Calculated properties

amorphous Ga-Zn oxide (Ga:Zn = 5:1), Ga atom (bonded to 5 O; 3.79 Å from the defect) at interstitial H (charge -1; as a hydroxyl; nearest metals Ga at 2.4 Å, Ga at 2.5 Å, Zn at 2.8 Å, Ga at 2.9 Å and Ga at 3.0 Å) by LAK on r²SCAN geometries (remark: such values missed their lab check; a learned potential made the glass; metals trap two of the electrons; includes a lasting rearrangement of the glass) => C_Q(⁷¹Ga) 18.7 MHz
cluster of 4 Mn atoms on pristine, unpassivated wurtzite ZnO(10-10), lowest heaped or upright form by r²SCAN+rVV10 => minimum intra-cluster Mn-Mn bond length 2.62 angstrom, shortest distance to a surface O atom 1.94 angstrom, q_B(cluster) 1.79 e, μ_spin(cluster), Hirshfeld 9.0 μB, energy to detach the cluster from the support with its shape held frozen (positive if bound) 7.48 eV
CH2NH* → CH2N* + H* on the Sc/Si-terminated ScSi(010) surface (lattice constants c < a < b) by harmonic transition-state theory on r²SCAN+rVV10//rev-vdW-DF2 (remark: the same calculation in rev-vdW-DF2 missed its lab check on barriers) => lg(k_fwd/s⁻¹) at 200 °C 2.0, lg(k_fwd/s⁻¹) at 300 °C 3.9, lg(k_fwd/s⁻¹) at 400 °C 5.3, log10 of the reverse rate coefficient in s⁻¹ per surface site at 300 °C, for unit coverages of the reacting species 1.4, log10 of the reactive sticking coefficient at 300 °C 0.0
gaseous SiF3O, name: trifluorosiloxy radical by G0W0@ωB97X-D3(BJ)//ωB97X-D3(BJ) (remark: not checked against measurements) => binding energy of occupied level 7, counted from the highest, with levels of like energy grouped 17.6 eV, binding energy of occupied level 8, counted from the highest, with levels of like energy grouped 17.7 eV, binding energy of occupied level 9, counted from the highest, with levels of like energy grouped 18.4 eV, binding energy of occupied level 10, counted from the highest, with levels of like energy grouped 19.2 eV, binding energy of occupied level 11, counted from the highest, with levels of like energy grouped 21.0 eV, binding energy of occupied level 12, counted from the highest, with levels of like energy grouped 31.0 eV